First-principles data

Crystal  Space group  System  Theory  Remark  Result  measured
YZrGe  P4/nmm  -  r2SCAN+rVV10  -  theoretical VBM–CBM gap 0.00 eV  -
BiIn<sub>4</sub>Se<sub>3</sub>  No. 139  -  r2SCAN+rVV10  -  shear modulus μ 24 GPa; Young's modulus (Y) 64 GPa  -
FeSi15(CN2)8N16  P1  -  HSE06 hybrid DFT  -  theoretical VBM–CBM gap 0.87 eV  -
Sr<sub>2</sub>Bi<sub>2</sub>S<sub>5</sub>  No. 164  neutral S vacancy (V<sub>S</sub>)  r2SCAN+rVV10  -  change in total cell magnetization due to one vacancy 0.00 μ_B  -
PtN2  Pa-3  -  r2SCAN meta-GGA  no self-trapped carrier was found  self-trapping energy E<sub>ST</sub> of a hole 0.00 eV  -
Cu<sub>2</sub>HgGeSeS<sub>3</sub>  No. 8  -  HSE06 hybrid DFT  -  E<sub>f</sub> -0.39 eV per atom  -
alpha-WSi<sub>2</sub> (110)  -  -  DFT (PBEsol)  -  surface energy σ 2.56 J m⁻²  -
Lu<sub>6</sub>ScIn<sub>5</sub>O<sub>18</sub>  No. 8  -  r2SCANh  -  net magnetic moment μ 0.00 μ_B/atom  -
Zr<sub>2</sub>Cu<sub>2</sub>Al  No. 65  -  r2SCAN meta-GGA  -  theoretical VBM–CBM gap 0.00 eV  -
Pd<sub>5</sub>Si  No. 12  interstitial Al atom (Al<sub>i</sub>)  DFT (PBEsol)  -  ΔM<sub>tot</sub> of the cell on adding one Al atom 0.00 μ_B  -
Cd11Zn4TaTe16  Cm  -  r2SCAN+rVV10  -  theoretical density 5.89 g cm⁻³; energy relative to competing phases 102 meV per atom; cohesive energy E<sub>c</sub> 2.59 eV per atom  -
SrPdGa<sub>2</sub>  No. 63  neutral Sr vacancy (V<sub>Sr</sub>)  r2SCAN meta-GGA  -  change in total cell magnetization due to one vacancy 0.00 μ_B  -
LuScN<sub>2</sub>  No. 166  -  HSE06 hybrid DFT  or more  min[E<sub>CB2</sub>(k) − E<sub>CB1</sub>(k)] for k near the CBM (HSE06) 3 eV; minimum direct CB1–CB2 splitting near the CBM (HSE06, up to 5 eV) 5.00 eV  -
La<sub>2</sub>PbHO  No. 129  -  r2SCAN+rVV10  -  shear modulus μ 25 GPa; Young's modulus (Y) 66 GPa  -
silver subfluoride (Ag2F)  P-3m1  (01-12) surface  r2SCAN+rVV10  -  surface energy σ 0.94 J m⁻²  -
Fe2TiAl  Fm-3m  -  r2SCAN meta-GGA  -  largest atom-resolved magnetic moment 1.88 μ_B; J<sub>s</sub> 0.27 T; Fermi-level spin polarization magnitude 67 %; min(E<sub>non</sub>-FM) − E<sub>FM</sub> 64 meV per magnetic atom  Fe2TiAl (phase not stated): saturation moment per atom = 0.0275 μB (4.2 K)